formula, space group, case, method, remark, result
"indium gallium oxide (amorphous, 1 In per 2 Ga)", -, "In atom (neighbours O at 2.11, 2.15, 2.21, 2.23, 2.24 and 2.26 Å; nearest metal Ga at 2.96 Å; 4.46 Å from the defect) at an O vacancy holding two H (charge +1; as H2; the missing O was bonded to 4 Ga; nearest metals Ga at 1.9 Å, Ga at 2.2 Å, Ga at 2.3 Å, Ga at 2.3 Å and Ga at 3.3 Å)", LAK on r²SCAN geometries, a learned potential made the glass; this form is never the stable one in HSE06, s-projected atomic spin population (PAW sphere) 0.001 electrons; atomic p spin population (PAW sphere) 0.001 electrons; d-projected spin population within the atomic PAW sphere 0.001 electrons
amorphous fluorinated silicon oxide (SiOF) with 7 at.% fluorine (simulation cell Si36F8O68), -, "one Ne atom, lowest-energy site in one cell, centered 2.92 Å from the nearest atom of the pristine glass, shortest contact Ne–O 2.94 Å", r²SCAN on r²SCAN+rVV10 geometries, not checked against measurements; the glass is a bond-switching model, "binding energy of the dissolved species in the host (free gas as zero, negative if bound) -0.05 eV"
a 3-atom Mo cluster on graphene, -, "lowest form found, unreacted with the surface", rev-vdW-DF2, the same calculation in r2SCAN+rVV10 missed its lab check, "energy released per atom when isolated adatoms aggregate into the cluster (positive if exothermic) 2.67 eV; detachment energy of one atom to an isolated adatom 3.84 eV; E_f/atom, referenced to the bulk metal 3.70 eV; average energy per atom needed to remove all atoms of the cluster from the surface to vacuum as free atoms 3.06 eV"
pristine RuAl (110) facet, -, "C atom (bonded to 3 H and N; one of 6 alike) of intact adsorbed Ta(NMe2)5, coverage 1.00 × 10¹⁴ cm⁻²", r²SCAN ΔSCF on r²SCAN+rVV10 geometries, "not checked against measurements; at best metastable, as a reacted form is lower", "C 1s BE shift (adsorbate-free surface WF added, ref. C bonded to 3 H and N in PDMAT gas) -0.39 eV; initial-state part of the C 1s shift (relative to C bonded to 3 H and N in gaseous Ta(NMe2)5, after adding the adsorbate-free surface's work function) 1.55 eV; final-state (screening) part of the C 1s shift (relative to C bonded to 3 H and N in gaseous Ta(NMe2)5, after adding the adsorbate-free surface's work function) -1.94 eV"
non-crystalline SiO2 with 4.1 surface OH groups per square nanometer, -, "reaction O-[C5H13O2Si]* + Ru(EtCp)2 → O-Ru(EtCp)* + [C5H13O2Si]EtCp (Ru(EtCp)2 = bis(ethylcyclopentadienyl)ruthenium) at a full inhibitor layer of trimethoxy(propyl)silane (bound by Si(nPr)(OMe)3 + H* → SiC5H13O2* + CH4O; 2.8 per nm²), less one molecule per cell,, surface cell area 1.45 nm²", ωB97M-V//r²SCAN+rVV10, "not checked against measurements; from a constrained structure, not a true saddle; one patch of a glass that a learned potential made; the slab has a lower form", energy of the transition state with respect to the separated reactants 4.46 eV; reaction barrier from the adsorbed state 5.39 eV
Cu, "Fm-3m, No. 225", "substitutional Ar on the Cu site at the 1/2⟨110⟩ edge dislocation, slip vector 1/2⟨110⟩ on (111), line sense along ⟨112⟩, one defect per 8.7 Å of dislocation length", GGA-PBEsol, -, d_NN(Ar) at the dislocation core 2.58 Å; Löwdin charge on Ar at the dislocation core 0.18 e; distance from the dislocation core center to the most stable site 4.2 Å; percentage excess in Voronoi volume at its preferred site in the pristine core 5.8 %
pristine Ru(0001), -, "reaction butanal → C4H7O* + H* (by C-H scission), cell footprint 1.01 nm², gas pressure set to 10 Pa", transition-state theory on optB88-vdW//r²SCAN+rVV10, r2SCAN+rVV10 missed its lab check on sticking probabilities; assumes that the H is carried off, "log10(net TOF / s⁻¹) at 150 °C, without competing reactions 4.5; log10(net TOF / s⁻¹) at 250 °C, without competing reactions 4.4; log10(net TOF / s⁻¹) at 350 °C, without competing reactions 4.4; log10(net TOF / s⁻¹) at 450 °C, without competing reactions 4.4"
amorphous Al2O3 at zero adsorbate coverage, -, "reaction Al* + 3 CF3COOH(g) → Al vacancy holding 3 H + Al(CF3COO)3(g) at a top Al atom (originally bonded to 3 O), 1.11 nm² supercell", r²SCAN+rVV10, this method missed its lab check on which materials etch; one patch of a glass that a learned potential made, overall reaction energy per atom removed -2.82 eV